Relaxed structures from a DFT study of the gas-phase protolysis VCl4 + HN(CH3)2 → V(N(CH3)2)Cl3 + HCl

They can include metastable forms and fragments. Learned potentials proposed many of the starting structures.

The reactants' complex (2 C, 4 Cl, 7 H, 1 N and 1 V atoms, doublet), relaxed in ωB97X-D3(BJ):
15
pbc="F F F"
V -1.703 0.138 -0.616
Cl -1.593 -1.816 0.312
Cl -3.789 -0.083 -1.2
Cl -1.96 1.987 0.481
Cl -0.955 0.59 -2.596
C 1.351 -0.674 -0.642
H 1.104 -1.687 -0.298
H 1.221 -0.625 -1.729
H 2.4 -0.454 -0.386
N 0.441 0.284 0.015
H 0.655 1.214 -0.338
C 0.667 0.287 1.474
H 1.725 0.494 1.704
H 0.401 -0.701 1.873
H 0.034 1.046 1.948
